Calculated properties

DFT-r2SCAN gives NaSn5 [Pmmm] an intrinsic (phonon-limited) resistivity along the easy transport direction at room temperature of 11.78 μΩ-cm, a ratio of the resistivity along the least conductive direction to that along the most conductive of 2.94, a phonon-limited resistivity at 77 K from the Ziman formula (r2SCAN) of 4.41 μΩ-cm, a r2SCAN phonon-limited TCR at room temperature of 0.341 % per K, a Drude momentum relaxation time at room temperature calculated with r²SCAN of 5.3 fs and a Drude plasma frequency calculated with r2SCAN of 6.80 eV.

Boltzmann equation in PET-MAD, on a structure that the potential relaxed and DFT didn't predicts that PbCl2-type barium bromide chloride [Pnma] (temperature: 300) has a wave-like tunneling fraction of κL at room temperature from the Boltzmann transport equation with a machine learning potential of 12 %, a four-phonon scattering rate normalized to the total rate for heat-carrying phonons at room temperature (BTE with MLP force constants) of 18 % and a phonon mean free path at which the normalized cumulative κL reaches 0.5 (BTE with an MLFF, T = 300 K) of 8.8 nm.

DFT-r2SCAN gives ErBO3 (erbium orthoborate) [R-3c] (remark: 4f moments left out) a net magnetization of 0.00 μ_B/atom.

DFT-r2SCAN gives Sr2CuSe [P3m1] an enthalpy of formation of -1.17 eV per atom.